First-principles data

HSE06 hybrid DFT predicts that MgMo2O6Ti (space group Imm2) has a formation energy of -2.2 eV/atom. r2SCAN meta-GGA gives LiMn4N5 (space group I4/m) a formation energy of -0.6 eV/atom. r²SCAN+rVV10 predicts that tolbachite (Cl2Cu) has a formation energy of -0.8 eV/atom. As measured, it has a formation enthalpy of -220.1 kJ/mol (298 K). r²SCAN+rVV10 gives Lu2O5RbSc (space group R3m) a formation energy of -3.4 eV/atom. r²SCAN+rVV10 predicts that Ba3FeS5 (space group P-6) has a formation energy of -1.7 eV/atom. DFT (PBE) predicts that CoEu2Ga6 (space group Fm-3m) has a formation energy of -0.5 eV/atom. r²SCAN+U+rVV10 predicts that Cl6NiRbW (space group P222_1) has a formation energy of -1.3 eV/atom. r2SCAN meta-GGA gives Al4Tc (space group Im-3m) a formation energy of -0.2 eV/atom. r²SCAN+rVV10 gives IrSeBr (space group Pmmn) a formation energy of -0.3 eV/atom. DFT (PBE) gives O3TaTl (space group Fd-3m) a formation energy of -2.3 eV/atom. r2SCAN meta-GGA predicts that LuMg2Rh (space group Cmcm) has a formation energy of -0.5 eV/atom. r2SCAN meta-GGA gives LiMoNaO4 (space group I-4) a formation energy of -2.2 eV/atom. r²SCAN+rVV10 predicts that CaBi2IBr3 (space group P21/m) has a formation energy of -1.2 eV/atom. r2SCAN meta-GGA gives Ni20Si3B6 (space group Fm-3m) a formation energy of -0.3 eV/atom. r²SCAN+rVV10 gives Br6Hg2Ta (space group P-1) a formation energy of -0.8 eV/atom. r²SCAN+rVV10 predicts that In2S6Zn3 (space group P3m1) has a formation energy of -0.8 eV/atom. r2SCAN meta-GGA gives LaCl3 (space group P63/mmc) a formation energy of -2.6 eV/atom. Experimentally, LaCl3 (P63/m) has a formation enthalpy of -263.6 kcal/mol (298 K). r2SCAN meta-GGA gives Co2Hf3Si3 (space group Cmcm) a formation energy of -0.8 eV/atom. r2SCAN meta-GGA gives BSn3Zr5 (space group P6_3/mcm) a formation energy of -0.7 eV/atom. r2SCAN meta-GGA predicts that BY (space group Cmcm) has a formation energy of -0.5 eV/atom. r2SCAN meta-GGA predicts that CaCu2O2 (space group I4_1/amd) has a formation energy of -1.5 eV/atom. HSE06+D3 predicts that Pb2SbO3Cl (space group R3) has a formation energy of -1.1 eV/atom. r2SCAN meta-GGA gives Co2H6Sr (space group P4/mmm) a formation energy of -0.1 eV/atom. DFT (PBE) gives Ni2Th (space group Cmmm) a formation energy of -0.4 eV/atom. r²SCAN+U+rVV10 predicts that Co3I12Rb4 (space group R-3m) has a formation energy of -0.8 eV/atom. r2SCAN meta-GGA gives Co8Si (space group I4/mmm) a formation energy of -0.1 eV/atom. r2SCAN meta-GGA gives Mn7Rh3 (space group I4_1md) a formation energy of -0.4 eV/atom. r²SCAN+U predicts that Fe2O3 (space group R3m) has a formation energy of -1.6 eV/atom. Experimentally, Fe2O3 (trigonal, R-3c) has a formation enthalpy of -822.2 kJ/mol (293 K). optB86b-vdW predicts that Cs3Cl2 (space group R-3m) has a formation energy of -1.7 eV/atom. r2SCAN meta-GGA predicts that O3RuTl (space group P-31m) has a formation energy of -1.0 eV/atom. r2SCAN meta-GGA predicts that Li3Pt (space group Pm-3m) has a formation energy of -0.4 eV/atom. r2SCAN meta-GGA gives V3PTe3 (space group P63/m) a formation energy of -0.6 eV/atom.